Computed values

formula  symmetry  system  theory  remark  result
zinc-blende AlP  -  under biaxial strain of +3% in the (001) plane  PET-OMAD-S (machine-learned potential)  -  energy relative to the unstrained cell 12.75 meV/atom; mean in-plane stress, positive in tension 3.273 GPa
wurtzite BP  -  +3% [0001] uniaxial strain, lateral dimensions fixed  RPBE  -  energy relative to the unstrained cell 13.53 meV/atom; uniaxial stress, positive in tension 11.80 GPa
cristobalite-like BPO₄  -  under biaxial strain of -1.5% in the (100) plane  DFT (PBEsol)  -  energy relative to the unstrained cell 3.204 meV/atom; mean in-plane stress, positive in tension -3.079 GPa
T2-Al₂MgC₂  P3̄m1, no. 164  [112̄0] axis strained uniaxially by +1%  PET-OMat-S (machine-learned potential)  -  energy relative to the unstrained cell 0.690 meV/atom; uniaxial stress, positive in tension 2.102 GPa
ceria (CeO₂)  -  under biaxial strain of -2% in the (001) plane  DFT (r2SCAN)  -  energy relative to the unstrained cell 15.02 meV/atom; mean in-plane stress, positive in tension -8.585 GPa
3C-SiC  -  [001] axis strained uniaxially by -2%  Tersoff (force field)  -  energy relative to the unstrained cell 3.939 meV/atom; uniaxial stress, positive in tension -6.022 GPa
hexagonal AuLaGe  P6₃mc, no. 186  (0001) plane strained biaxially by +1.5%, remaining dimensions unchanged  DFT (r2SCAN)  -  energy relative to the unstrained cell 7.497 meV/atom; mean in-plane stress, positive in tension 3.292 GPa
InTe  Fm-3m  -3% biaxial strain in the (111) plane  DFT (r2SCAN)  doubtful  energy relative to the unstrained cell 11.92 meV/atom